With r2SCAN, we obtain for the recoil ejection of SiF from the surface of H-passivated Si(111) (initially one H per top-layer Si) with HF added at a coverage of 0.9 nm⁻² (COM kick to SiF along the outward normal, 3 Si-Si bonds to slab, group's Si at depth 1.63 Å from topmost atom, A_cell = 1.15 nm², T = 0 K) (remark: this method missed its lab check on differences between elements' cohesive energies) a frozen-atom removal energy (to take neutral SiF far away with every atom frozen) of 6.59 eV.